compound  symmetry  method  result
Mg8Pt2Au  No. 12  DFT (r2SCAN)  plasma frequency ω_p 5.97 eV; square root of the mean-square Fermi velocity 8.74 ×10⁵ m/s; product of electrical resistivity ρ and carrier mean free path λ 12.7 ×10⁻¹⁶ Ω m²; minimum unscreened plasma frequency 5.30 eV; highest plasma frequency ω_p in any direction 6.35 eV; product of bulk resistivity and mean free path (ρ_0λ) along the optimal axis 11.3 ×10⁻¹⁶ Ω m²
LiGdAu2  No. 194  DFT (r2SCAN)  plasma frequency ω_p 3.93 eV; square root of the mean-square Fermi velocity 4.90 ×10⁵ m/s; product of electrical resistivity ρ and carrier mean free path λ 16.9 ×10⁻¹⁶ Ω m²; minimum unscreened plasma frequency 3.58 eV; highest plasma frequency ω_p in any direction 4.55 eV; product of bulk resistivity and mean free path (ρ_0λ) along the optimal axis 12.6 ×10⁻¹⁶ Ω m²
Y5HfZn6  No. 71  DFT (r2SCAN)  plasma frequency ω_p 2.63 eV; square root of the mean-square Fermi velocity 2.95 ×10⁵ m/s; product of electrical resistivity ρ and carrier mean free path λ 23.4 ×10⁻¹⁶ Ω m²; minimum unscreened plasma frequency 2.38 eV; highest plasma frequency ω_p in any direction 2.76 eV; product of bulk resistivity and mean free path (ρ_0λ) along the optimal axis 21.5 ×10⁻¹⁶ Ω m²
Ti2Rh3Ir3  No. 47  DFT (r2SCAN)  plasma frequency ω_p 5.85 eV; square root of the mean-square Fermi velocity 5.17 ×10⁵ m/s; product of electrical resistivity ρ and carrier mean free path λ 8.13 ×10⁻¹⁶ Ω m²; minimum unscreened plasma frequency 5.13 eV; highest plasma frequency ω_p in any direction 6.38 eV; product of bulk resistivity and mean free path (ρ_0λ) along the optimal axis 7.01 ×10⁻¹⁶ Ω m²
LaAu2Sn  No. 225  DFT (r2SCAN)  plasma frequency ω_p 6.23 eV; square root of the mean-square Fermi velocity 9.58 ×10⁵ m/s; product of electrical resistivity ρ and carrier mean free path λ 12.4 ×10⁻¹⁶ Ω m²
LaCo3Sn2  No. 194  DFT (r2SCAN)  plasma frequency ω_p 2.63 eV; square root of the mean-square Fermi velocity 2.57 ×10⁵ m/s; product of electrical resistivity ρ and carrier mean free path λ 21.9 ×10⁻¹⁶ Ω m²; minimum unscreened plasma frequency 1.83 eV; highest plasma frequency ω_p in any direction 2.95 eV; product of bulk resistivity and mean free path (ρ_0λ) along the optimal axis 18.1 ×10⁻¹⁶ Ω m²
CaBiFe2O6  No. 107  r2SCAN+U  plasma frequency ω_p 1.89 eV; square root of the mean-square Fermi velocity 4.83 ×10⁵ m/s; product of electrical resistivity ρ and carrier mean free path λ 70.8 ×10⁻¹⁶ Ω m²; minimum unscreened plasma frequency 0.57 eV; highest plasma frequency ω_p in any direction 3.18 eV; product of bulk resistivity and mean free path (ρ_0λ) along the optimal axis 25.8 ×10⁻¹⁶ Ω m²
IrPdCuSn  No. 216  DFT (r2SCAN)  plasma frequency ω_p 6.16 eV; square root of the mean-square Fermi velocity 7.01 ×10⁵ m/s; product of electrical resistivity ρ and carrier mean free path λ 10.0 ×10⁻¹⁶ Ω m²
BaF  No. 166  DFT (r2SCAN)  plasma frequency ω_p 1.73 eV; square root of the mean-square Fermi velocity 2.33 ×10⁵ m/s; product of electrical resistivity ρ and carrier mean free path λ 43.8 ×10⁻¹⁶ Ω m²; minimum unscreened plasma frequency 1.64 eV; highest plasma frequency ω_p in any direction 1.78 eV; product of bulk resistivity and mean free path (ρ_0λ) along the optimal axis 43.8 ×10⁻¹⁶ Ω m²
YRh6As4  P-6m2  DFT (r2SCAN)  plasma frequency ω_p 2.63 eV; square root of the mean-square Fermi velocity 2.90 ×10⁵ m/s; product of electrical resistivity ρ and carrier mean free path λ 22.0 ×10⁻¹⁶ Ω m²; minimum unscreened plasma frequency 2.54 eV; highest plasma frequency ω_p in any direction 2.79 eV; product of bulk resistivity and mean free path (ρ_0λ) along the optimal axis 20.2 ×10⁻¹⁶ Ω m²
RhV2S6  No. 12  r2SCAN+rVV10  plasma frequency ω_p 2.24 eV; square root of the mean-square Fermi velocity 2.81 ×10⁵ m/s; product of electrical resistivity ρ and carrier mean free path λ 31.0 ×10⁻¹⁶ Ω m²; minimum unscreened plasma frequency 0.93 eV; highest plasma frequency ω_p in any direction 3.42 eV; product of bulk resistivity and mean free path (ρ_0λ) along the optimal axis 13.8 ×10⁻¹⁶ Ω m²
Mg3InGa4  No. 51  DFT (r2SCAN)  plasma frequency ω_p 7.33 eV; square root of the mean-square Fermi velocity 10.3 ×10⁵ m/s; product of electrical resistivity ρ and carrier mean free path λ 10.1 ×10⁻¹⁶ Ω m²; minimum unscreened plasma frequency 6.65 eV; highest plasma frequency ω_p in any direction 7.98 eV; product of bulk resistivity and mean free path (ρ_0λ) along the optimal axis 8.99 ×10⁻¹⁶ Ω m²
CaNi2P4  No. 139  DFT (r2SCAN)  plasma frequency ω_p 2.53 eV; square root of the mean-square Fermi velocity 4.01 ×10⁵ m/s; product of electrical resistivity ρ and carrier mean free path λ 32.5 ×10⁻¹⁶ Ω m²; minimum unscreened plasma frequency 2.21 eV; highest plasma frequency ω_p in any direction 2.68 eV; product of bulk resistivity and mean free path (ρ_0λ) along the optimal axis 31.4 ×10⁻¹⁶ Ω m²
Zr5O2N5  C2/m  DFT (r2SCAN)  plasma frequency ω_p 2.82 eV; square root of the mean-square Fermi velocity 6.54 ×10⁵ m/s; product of electrical resistivity ρ and carrier mean free path λ 41.1 ×10⁻¹⁶ Ω m²; minimum unscreened plasma frequency 1.34 eV; highest plasma frequency ω_p in any direction 4.24 eV; product of bulk resistivity and mean free path (ρ_0λ) along the optimal axis 18.7 ×10⁻¹⁶ Ω m²
Ti9ZnIn2  P4/mmm  DFT (r2SCAN)  plasma frequency ω_p 2.62 eV; square root of the mean-square Fermi velocity 2.76 ×10⁵ m/s; product of electrical resistivity ρ and carrier mean free path λ 22.0 ×10⁻¹⁶ Ω m²; minimum unscreened plasma frequency 2.36 eV; highest plasma frequency ω_p in any direction 2.75 eV; product of bulk resistivity and mean free path (ρ_0λ) along the optimal axis 20.1 ×10⁻¹⁶ Ω m²
UOsB4  No. 65  DFT (r2SCAN)  plasma frequency ω_p 2.30 eV; square root of the mean-square Fermi velocity 2.15 ×10⁵ m/s; product of electrical resistivity ρ and carrier mean free path λ 23.6 ×10⁻¹⁶ Ω m²; minimum unscreened plasma frequency 2.14 eV; highest plasma frequency ω_p in any direction 2.47 eV; product of bulk resistivity and mean free path (ρ_0λ) along the optimal axis 20.6 ×10⁻¹⁶ Ω m²